Simulation summary

Formula; Space group; Method; V/N [Å3/atom]
intermetallic Mn3Cu2Zn3; Immm, No. 71; r2SCAN; 14